Computed values

(112)-oriented D022-TiGa3 surface; DFT-r2SCAN; vacuum work function 4.14 eV
(112)-oriented FeRuGe3 surface (space group P-4c2, no. 116); DFT-r2SCAN; vacuum work function 4.61 eV